Computed values

HISS predicts that Ge-on-Hf substitutional defect near the amorphous HfO₂/amorphous SiO₂ heterointerface (a-HfO₂ side, 0.1 Å from interface 2, site with 7 O nearest neighbors) (remark: one site in one model; a metastable level in HSE06; the glass itself may hold the carrier; not converged with the cell's size; the same calculation in HSE06 missed its lab check) has an ε(+1/0) − E_VBM, a-HfO₂ of 0.39 eV.